Simulation summary

* ScIn5N6 (P3m1): MVS calculated largest spacing between adjacent energy levels near the Fermi level 0.940 eV, calculated gap between the highest occupied and lowest unoccupied levels 0.940 eV
* ordered In$_{0.125}$Ga$_{0.875}$Sb (Cm), bismuth-on-antimony substitution (Bi$_\text{Sb}$) (site 8 of 8), 1 out of 24: r²SCANh calculated largest spacing between adjacent energy levels near the Fermi level 0.509 eV, calculated gap between the highest occupied and lowest unoccupied levels 0.509 eV
* ordered Mg$_{0.5}$Cd$_{0.5}$Se$_{0.25}$Te$_{0.75}$ (Pmm2), phosphorus-on-tellurium substitution (P$_\text{Te}$) (site 1 of 2), 1 out of 12: HSE calculated largest spacing between adjacent energy levels near the Fermi level 2.023 eV, calculated gap between the highest occupied and lowest unoccupied levels 0.000 eV
* Cd$_{2}$K$_{2}$STe$_{2}$ (C2/m): r²SCAN+D3(BJ)-ATM calculated largest spacing between adjacent energy levels near the Fermi level 2.097 eV, calculated gap between the highest occupied and lowest unoccupied levels 2.097 eV
* ordered PbSe$_{0.25}$Te$_{0.75}$ (Pm), neutral antisite selenium on the tellurium sublattice (Se$_\text{Te}$) (site 1 of 3), periodic cell with 32 atoms: DD-r²SCANH calculated largest spacing between adjacent energy levels near the Fermi level 0.709 eV, calculated gap between the highest occupied and lowest unoccupied levels 0.709 eV
* H$_{4}$I$_{2}$O$_{2}$Sr (C2/m), selenium-on-iodine substitution (Se$_\text{I}$), 1 out of 6: GGA-PBEsol calculated largest spacing between adjacent energy levels near the Fermi level 3.452 eV, calculated gap between the highest occupied and lowest unoccupied levels 0.365 eV
* wolframite-type InNbO$_{4}$, iron-on-indium substitution (Fe$_\text{In}$), 1 out of 4: HSE calculated largest spacing between adjacent energy levels near the Fermi level 3.868 eV, calculated gap between the highest occupied and lowest unoccupied levels 3.868 eV, total spin magnetic moment of the cell 5 μB, maximum atom-resolved spin moment 4.180 μB
* wolframite-type O$_{4}$ScTa, cadmium-on-scandium substitution (Cd$_\text{Sc}$), 1 out of 4: DD-PBE0 (remark: doubtful: the run may have ended in a false, metastable or unconverged electronic or spin state) calculated largest spacing between adjacent energy levels near the Fermi level 4.758 eV, calculated gap between the highest occupied and lowest unoccupied levels 0.000 eV